Computed values

formula  case  functional  remark  shortest bond from adsorbate F to surface Hf [Å]  largest change in F-F bond length on adsorption [Å]
F<sub>2</sub> adsorbed on amorphous HfO<sub>2</sub> (F: 6.7 nm⁻²)  molecularly adsorbed at 0.84 per nm²  r2SCAN+rVV10  partly dissociated, with a bond stretched by over 18%; one small patch, and a learned potential made the glass; the surface is metastable, as it has a lower form; at best metastable, as a reacted form is lower in r2SCAN+rVV10  2.25  0.256